Hg1 Li1 Rb1 S2 [#119], light: 450, lifetime: 1, gap: G0W0, bands: semilocal
functional: a photovoltaic cell's simulation (drift-diffusion, with G0W0's gap and AMSET on r2SCAN's bands)
PCE under a 450 nm laser: 60.8 %
open-circuit voltage (V$_{OC}$) at a laser wavelength of 450 nm: 2.04 V
short-circuit current per unit incident power under 450 nm laser illumination: 352 mA/W
fill factor (FF) under a 450 nm laser: 85 %

Bi1 Br1 Pb1 Se2 [#12]
functional: a photovoltaic cell's simulation (drift-diffusion, with HSE06's gap and AMSET on r2SCAN's bands)
PCE under a 450 nm laser: 19.3 %
fill factor (FF) under a 450 nm laser: 78 %
short-circuit current per unit incident power under 450 nm laser illumination: 363 mA/W
open-circuit voltage (V$_{OC}$) at a laser wavelength of 450 nm: 0.69 V

ordered Mg$_{0.5}$Cd$_{0.5}$Se [#31]
functional: a photovoltaic cell's simulation (drift-diffusion, with HSE06's gap and AMSET on r2SCAN's bands)
PCE under a 450 nm laser: 58.1 %
fill factor (FF) under a 450 nm laser: 87 %
short-circuit current per unit incident power under 450 nm laser illumination: 353 mA/W
open-circuit voltage (V$_{OC}$) at a laser wavelength of 450 nm: 1.89 V

ordered ZnTe$_{0.8}$S$_{0.2}$ [#156]
functional: a photovoltaic cell's simulation (drift-diffusion, with HSE06's gap and AMSET on r2SCAN's bands)
PCE under a 450 nm laser: 15.5 %
fill factor (FF) under a 450 nm laser: 76 %
short-circuit current per unit incident power under 450 nm laser illumination: 334 mA/W
open-circuit voltage (V$_{OC}$) at a laser wavelength of 450 nm: 0.61 V

Ag2 Ga2 S3 Te1 [#5]
functional: a photovoltaic cell's simulation (drift-diffusion, with HSE06's gap and AMSET on r2SCAN's bands)
PCE under a 450 nm laser: 46.9 %
fill factor (FF) under a 450 nm laser: 86 %
short-circuit current per unit incident power under 450 nm laser illumination: 358 mA/W
open-circuit voltage (V$_{OC}$) at a laser wavelength of 450 nm: 1.52 V